Simulation summary

When CoMgF4 (Cmmm, orthorhombic) is calculated with PBE, the volume is 11.8 Å³/atom.

When RhAl2 (Fm-3m, cubic) is calculated with MS2, the ΔEf is -0.61 eV atom⁻¹.

We ran PBE on rocksalt AgF (Fm-3m, cubic) (remark: doubtful) and found that its density of states within about 0.2 eV of the Fermi energy is 0.149 states/eV per atom.

We ran PET-OMAD-S (machine-learned potential) on a two-dimensional (2D) nanosheet of InGaTe2 and found that its mean 2D Young's modulus is 45.05 N/m.

We ran PET-OMAD-S (machine-learned potential) on TaNbC2 (P-6m2, hexagonal) and found that its B0 is 240 GPa.

When Ba2SiN2Cl2 (C2/m, monoclinic) (under an applied pressure of 2 GPa) is calculated with PET-OMat-S (machine-learned potential), the B0 is 40 GPa.

When CdMnTi2O6 (R3, rhombohedral) is calculated with LDA, the electron effective mass is 2.05 m₀.

We ran HSEsol on a two-dimensional (2D) nanosheet of Sn2S3Se and found that its calculated bandgap energy is 1.80 eV.

We ran r2SCAN on Ga2TeS (Fmmm, orthorhombic) (remark: doubtful: the gap is so narrow that the bands may be crossed or inverted) and found that its calculated bandgap energy is 0.06 eV.

We ran PET-MAD-S 1.6 (machine-learned potential) on Li3Zn (Fm-3m, cubic) and found that its ΔEf is -0.09 eV atom⁻¹.

We ran r2SCAN on RuRhAl2 (P2/m) (P2/m order) and found that its volume is 13.2 Å³/atom.

When LaSc2AlN4 (P2/m, monoclinic) is calculated with PBEsol (remark: doubtful: the gap is so narrow that the bands may be crossed or inverted), the calculated minimum vertical band gap is 0.076 eV.

We ran PBE+D3(BJ) on WSnS3Se (P3m1, trigonal) ((0001) in-plane biaxial strain of -1%) and found that its density of states within about 0.2 eV of the Fermi energy is 0.284 states/eV per atom, its strain energy Es is 2.424 meV/atom and its average in-plane stress (tensile positive) is -1.928 GPa.

When Pb2HfZrO6 (P4/mmm) is calculated with SevenNet-0 (machine-learned potential) (remark: without LO-TO splitting), the maximum zone-center phonon frequency (no LO-TO splitting) is 737 cm-1.

We ran PBE on ReMoO6 (P4/nmm, tetragonal) and found that its ρ_calc is 5.693 g/cc, its cell parameter a is 5.335 Å and its c is 7.752 Å.

We ran RPBE+D3 on Au2Ga2Se3Te (P3m1) and found that its density of states within about 0.2 eV of the Fermi energy is 0.329 states/eV per atom.

When Ge2As2STe4 (Cm, monoclinic) is calculated with HSE06@PBE (remark: doubtful: the step to a band edge, which was taken from another method's bands, may not hold here), the calculated bandgap energy is 0.34 eV.

When TaNBr (Cmmm) (at 16 GPa) is calculated with PBE, the volume is 15.9 Å³/atom.

When Ru4CSi3 (R3, rhombohedral) is calculated with rSCAN, the ΔEf is -0.20 eV atom⁻¹.

When HfCo4As2 (Pmn21) is calculated with PBE, the maximum spin magnetic moment on a single atom is 0.880 μ_B.

We ran PET-OMat-S (machine-learned potential) on CrMoO6 (P4/mbm, tetragonal) and found that its volume is 13.1 Å³/atom.

When Pb3Hf2SnO9 (P4/mmm, tetragonal) (under an applied pressure of 3 GPa) is calculated with revTPSS, the calculated minimum vertical band gap is 2.511 eV.

When Sr2HfPbO6 (I4/m, tetragonal) is calculated with PBEsol, the calculated minimum vertical band gap is 2.697 eV.

When wurtzite AlAs (P63mc) is calculated with GLLB-SC, the calculated minimum vertical band gap is 3.142 eV. Experimentally, AlAs (zincblende, F-43m) has a smallest direct gap of 3.03 eV (300 K, excitonic gap, high impurity content, photoluminescence).